Calculated properties

DFT (PBEsol) run on Ni3ZnC (Pm-3m), -0.8% biaxial strain in the (001) plane (remark: without LO-TO splitting) finished: top zone-centre optical mode = 669 cm⁻¹